Calculated properties

At the PBEsol ΔSCF on r2SCAN+rVV10 geometries level, a C atom (in a molecule with no bond to the surface; bonded to 2 H, C and Si) of intact adsorbed Si(nPr)(OMe)3 on CH₃-terminated amorphous SiO₂ (4.1 Si-CH₃ nm⁻²) (coverage 0.69 × 10¹⁴ cm⁻²) (remark: not checked against measurements; one small patch, and a learned potential made the glass) shows a core-level C 1s binding-energy shift (relative to C bonded to 2 H, C and Si in gaseous Si(nPr)(OMe)3) of -0.78 eV.